According to GGA-PBEsol, dhcp Ag has a density of states within about 0.4 eV of the Fermi level of 0.278 states/eV per atom.

According to GGA-PBEsol, Co substituting for Ni in Mn4NiAuN2 (space group P-6m2) (1 in 4) has a density of states within about 0.4 eV of the Fermi level of 0.687 states/eV per atom, a spin polarisation near the Fermi level of -21.18 %, a net spin moment of the cell of 41 μB and a largest spin moment on one atom of 2.232 μB.